crystal, symmetry, case, method, calculated smallest direct gap [eV]
tetragonal CdIn2SiN4, "I-42m, No. 121", at 5 GPa, evGW@r2SCAN, 2.320
tetragonal ordered Sr0.5Ca0.5O, "I41/amd, No. 141", -, DD-r2SCANH, 6.144
hexagonal CsZnAs, "P63/mmc, No. 194", -, hybrid DFT (HSE06), 1.022
rhombohedral Cs5H4F, "R-3m, No. 166", -, AM05, 2.550